First-principles data

* Co(CH2CHCH)* ⟶ Co* + CH2CHCH* dissociation on the Si-terminated (111) facet of CoSi2: harmonic transition-state theory on rev-vdW-DF2 (remark: this method missed its lab check on barriers; the barrier may be too low, as DFT didn't follow the whole path) log10 of the forward rate constant in s⁻¹ (200 °C) 5.7, log10 of the forward rate constant in s⁻¹ (300 °C) 7.0, log10 of the forward rate constant in s⁻¹ (400 °C) 7.9, log10 of the backward rate constant in s⁻¹ (300 °C, per site at unit coverages) 7.7
* clean Mo(110), C atom (in C5H5; bonded to H and 2 C, and to 2 Mo of the surface; one of 4 alike) of the adsorbed product of the step RuCp2 → Ru(C5H5)* + C5H5*, adsorbed at an areal density of 0.89/nm²: RPBE ΔSCF on r2SCAN+rVV10 geometries (remark: its lab check passed, but had no case like this; the product may have lower forms) core-level C 1s binding energy (from the Fermi level, calibrated to one measured line) 284.27 eV
* gas-phase dissociative electron attachment e⁻ + TaMe5 → TaMe4⁻ + CH3: PBE0-D3(BJ)//ωB97X-D3(BJ) (remark: not checked against measurements) thermochemical threshold energy at 0 K 2.18 eV
* gas-phase ion-pair formation e⁻ + InMe(OEt) → In(OEt)⁺ + CH3⁻ + e⁻: PBE0-D3(BJ)//ωB97X-D3(BJ) (remark: not checked against measurements) thermochemical threshold energy at 0 K 8.81 eV
* aluminum [Fm-3m], free-standing [111] nanowire (d = 0.95 nm), 31 atoms per unit cell, T = 300 K, transport along the wire axis, projected onto atomic spheres: r2SCAN share of the ballistic conductance (on the undercoordinated atoms) 77.0 %
* P21/c monoclinic Hf0.5Zr0.5O2 with 6.25% Al and 6.25% Y cation-site substitution and 3.12% compensating O-site vacancies, relaxed lattice parameters and positions (zero stress), one Hf14Zr14Al2Y2O62 SQS, no configurational averaging: r2SCAN+rVV10 effective coordination number of Y 6.8, mean bond length of Y 2.257 Å, effective coordination number of O 3.3, mean bond length of O 2.114 Å
* the reaction SiH2N(C(CH3)(NCH3))(CH3)* → SiHN(C(CH3)(NCH3))(CH3)* + H* on Ni/Si-terminated NiSi(111): optB88-vdW//rev-vdW-DF2 (remark: not checked against measurements; the surface itself rearranges) reaction energy (each species adsorbed separately) -0.23 eV
* gaseous PN, name: phosphorus mononitride: B2GP-PLYP-D3(BJ)//ωB97X-D3(BJ) (remark: spin-contaminated) vertical ionization energy 12.06 eV
* OH-terminated amorphous SiO2 (4.1 OH nm⁻²), I atom (bonded to Hf; I-Hf 2.69 Å; one of 2 alike) of intact adsorbed HfI4, adsorbed at an areal density of 0.69/nm²: PBEsol ΔSCF on r2SCAN+rVV10 geometries (remark: its lab check passed, but had no case like this; one small patch, and a learned potential made the glass; the surface is metastable, as it has a lower form) core-level I 3d5/2 binding energy (from the vacuum level of the adsorbate-free surface, calibrated to one measured line) 624.73 eV
* α-alumina, nearest-neighbor F_O–V_O pair, charge -1, atom: Al with 3 O at 1.96 to 2.12 Å and 1 Al at 2.46 Å, 1.2 Å from the defect: HSE06 ΔSCF on r2SCAN geometries (remark: such values missed their lab check, which had only other elements) core-level Al 2p binding-energy shift (relative to the perfect crystal) -2.65 eV
* Ruddlesden-Popper Ba2ZrO4, (001) film at 0% biaxial strain, space group P42/ncm, the ideal Ruddlesden-Popper cell's axes a ≤ b: LDA (remark: the same calculation in r2SCAN+rVV10 missed its lab check; functionals give different space groups; r2SCAN+rVV10 missed a lab check of how strain shifts anatase's soft mode) soft-mode frequency along a 100 cm-1, soft-mode frequency along b 100 cm-1, soft-mode frequency along c 161 cm-1, soft-mode share of the ionic permittivity along a 0.50, soft-mode share of the ionic permittivity along b 0.50, soft-mode share of the ionic permittivity along c 0.47
* zinc selenide, Ru_Zn center, atoms exchanged with reservoirs of the pure elements: r2SCAN with HSE06 band edges (remark: not checked against measurements) formation energy with Fermi level in mid gap 3.38 eV, most stable charge with Fermi level in mid gap 0.00 e
* clean Cu(111), tricarbonyl(2,3-dimethylbutadiene)ruthenium adsorbed on a full inhibitor layer of ethanol (bound by EtOH → C2H5O* + ½ H2; 4.7 per nm²), surface cell area 1.48 nm², p = 10 Pa: transition-state theory on optB88-vdW//r2SCAN+rVV10 (remark: not checked against measurements; with estimated vibrations) log10 of the equilibrium fractional coverage by the intact molecule, ignoring reactions (250 °C) -9.3
* amorphous In-Zn oxide (In:Zn = 1:2), O atom (bonded to 3 Zn at 1.85 to 1.94 Å), defect-free, quenched sample 2: r2SCAN (remark: such values missed their lab check; a learned potential made the glass) quadrupole coupling C_Q of ¹⁷O 4.59 MHz, field-gradient asymmetry η 0.46
* amorphous In-Ga-Zn oxide (In:Ga:Zn = 1:2:1), Zn atom (bonded to 5 O at 1.99 to 2.23 Å), defect-free, quenched sample 3: LAK on r2SCAN geometries (remark: such values missed their lab check; a learned potential made the glass) quadrupole coupling C_Q of ⁶⁷Zn 20.2 MHz
* Cl-terminated Si(001)-(2×1) with rebonded SB steps, reaction Ge2H6(g) + Cl* → GeH3* + GeH3Cl(g) (exchange with a surface group; the two bonds swap partners) at a surface Si atom that is rebonded to a step, surface cell area 4.73 nm²: HSE06-D3(BJ)//r2SCAN+rVV10 with a ωB97M-V cluster correction (remark: not checked against measurements; other bonds change too; the product isn't quite the equation's) reverse barrier (from the adsorbed products) 0.91 eV